Ga4 Se3 Te1 in R3m; r2SCAN+D3(BJ) (remark: doubtful); electron effective mass m* 0.30 m0
Cs1 H8 Pd2 Rb3 in P-4, at 2 GPa; DFT-HSE06; electron effective mass m* 0.98 m0
dibromogermane (GeH2Br2) in C2/m, at the lattice parameters of GeH2Cl2; MS0; electron effective mass m* 0.42 m0
ReO3-type tungstic oxide; MS-B86bl (remark: doubtful); electron effective mass m* 0.24 m0 [experimental value: WO3 (P21/c): electron mass 0.9 m_e (298 K, approximate value)]
Si4H8N2S2 in C2/c, -2% biaxial strain in the (100) plane; DFT (LDA); electron effective mass m* 1.02 m0
C2H8MgN2O4S2 in P2_1/c, at 8 GPa; r2SCAN+D3(BJ); electron effective mass m* 1.13 m0
C6H7N3O3 in P2_1/c, +1.6% isotropic strain within the (001) plane; r2SCAN+D3(BJ) (remark: doubtful); electron effective mass m* 5.20 m0
scheelite-type potassium pertechnetate, +0.8% isotropic strain within the (001) plane; rSCAN; electron effective mass m* 2.69 m0